DFT results

crystal  space group  measured  theory  remark  energy of formation [eV per atom]
Na<sub>4</sub>GaI<sub>5</sub>  C2/m  -  vdW-DF2  doubtful: it includes the strain energy of another functional's geometry  -1.55
hexagonal YH<sub>3</sub>O<sub>3</sub>  -  formation enthalpy = -1435 kJ/mol (298 K)  DFT (r2SCAN)  -  -2.13